Formula & Case & Theory & Complex binding energy for Fermi energy at the valence band edge (energy released on pairing) [eV] & Complex binding energy for Fermi energy at mid-gap (energy released on pairing) [eV] & Complex binding energy for Fermi energy at the conduction band edge (energy released on pairing) [eV] & Complex binding energy for neutral defects (energy released on pairing) [eV] \\
\hline
w-aluminum nitride & Zn-Zn pair (Zn(Al)–Zn(Al)) & HSE06 & 0.14 & -0.63 & -0.63 & 0.11 \\